First-principles data

compound & symmetry & method & remark & result \\
\hline
Tc2Al2GeSi & #99 & r2SCAN meta-GGA & - & ΔHf -0.54 eV per atom \\
Si: silicon with 5 H added, structure d59152 & - & our DFT code (PBEsol) & - & energy relative to the starting structure 0.06 eV \\
Cd2SbCl7 & #166 & HSE06 hybrid DFT & - & calculated min. direct gap 3.34 eV \\
(Li, Ag)-codoped CuI (10^16.8 and 10^18.4 cm⁻³, respectively) grown at 275 °C with anion share 0.7 under a hydrogen partial pressure of 10^−3 bar and post-annealed at 200 °C & - & VASP (PBEsol with hybrid band edges) & hydrogen from H2 or its compound with the anion, whichever gives it the lower chemical potential & decimal logarithm of the hole number density per cubic centimetre 18.84; base-10 logarithm of the compensating charge per cubic centimeter 17.45; log10 of the solubility limit in cm⁻³ 21.32; solute supersaturation Δμ -0.318 eV \\